Computed values

Calculations on VW$_{3}$O$_{8}$ in Immm (-2.4% uniaxial deformation along [001]) with DFT-HSE06 yield a theoretical band gap of 0.0 eV.
Calculations on CsSnBr$_{3}$ (caesium tin bromide) in P4/mbm (-1.5% isotropic strain within the (001) plane) with M06-2X yield a theoretical band gap of 3.4 eV.
Calculations on V$_{6}$GaIr in Pm$\bar{3}$ with DFT (LDA) yield a theoretical band gap of 0.0 eV.
Calculations on UAu$_{2}$ in Cmcm with WC yield a theoretical band gap of 0.0 eV.
Calculations on PN$_{2}$F$_{5}$ in P1 with HSE06+D3 yield a theoretical band gap of 10.1 eV.
Calculations on RbFeF$_{6}$ in R$\bar{3}$m (up-up-down magnetic order) with r2SCANh yield a theoretical band gap of 3.2 eV.
With DFT-PBEsol, we obtain for PdSi$_{3}$P$_{4}$ in I$\bar{4}$2m a theoretical band gap of 0.3 eV.
Calculations on C$_{26}$H$_{12}$Br$_{4}$GaS$_{14}$ in P2$_{1}$/m (-1.6% isotropic strain within the (001) plane) with DFT (LDA) yield a theoretical band gap of 0.0 eV.
With HSE12, we obtain for IrCo$_{5}$Pt$_{2}$ in Amm2 a theoretical band gap of 0.0 eV.
With AM05, we obtain for Y$_{3}$MnAl$_{3}$Si$_{2}$ in P$\bar{6}$2m a theoretical band gap of 0.0 eV.
With DFT-r2SCAN, we obtain for ordered Zr$_{3}$Ga$_{0.5}$Al$_{0.5}$ in P$\bar{6}$m2 a theoretical band gap of 0.0 eV.
Calculations on Ta$_{3}$Fe in Pm$\bar{3}$n with OFR2 yield a theoretical band gap of 0.0 eV.
With DFT (LDA), we obtain for TiV$_{2}$S$_{6}$ in P$\bar{3}$1m a theoretical band gap of 0.0 eV.
With SCAN0, we obtain for Pb$_{3}$Si$_{2}$O$_{7}$ in R$\bar{3}$c a theoretical band gap of 4.4 eV.
Calculations on Hg$_{3}$Cd$_{3}$SSe$_{5}$ in P3m1 with DFT-HSE06 yield a theoretical band gap of 0.5 eV.
Calculations on Mg$_{2}$VO$_{3}$ in Immm (+2% uniaxial deformation along [010]) with N12-SX yield a theoretical band gap of 3.3 eV.
Experimentally, Zn3P2 (P42/nmc) has a band gap of 1.5 eV. With DFT-HSE06, we obtain for α-Zn3P2 in P42/nmc a theoretical band gap of 1.2 eV.
With HSE12, we obtain for Sn$_{3}$S$_{4}$SeTe in P3m1 a theoretical band gap of 0.0 eV.
Calculations on C$_{2}$H$_{6}$N$_{10}$O$_{2}$ in P$\bar{1}$ (+1% isotropic strain within the (001) plane) with B1WC yield a theoretical band gap of 4.7 eV.
With DFT-HSE06, we obtain for Ir$_{2}$B$_{3}$ in P6$_{3}$/mmc (same cell size and shape as Co$_{2}$B$_{3}$) a theoretical band gap of 0.0 eV.
With DFT-HSE06, we obtain for ZnAl$_{2}$SnN$_{4}$ in Pm (Pm ordered phase, 46% dissimilar pairs) a theoretical band gap of 2.2 eV.
Calculations on ordered BaZn$_{3.5}$Cd$_{0.5}$ in P$\bar{4}$m2 with rSCAN yield a theoretical band gap of 0.0 eV.
With DFT-HSE06, we obtain for Ni$_{8}$Zn in I4/mmm (+1% uniaxial deformation along [110]) a theoretical band gap of 0.0 eV.
Calculations on Ta$_{2}$Pt$_{2}$SiGe in Pm with HISS yield a theoretical band gap of 0.0 eV.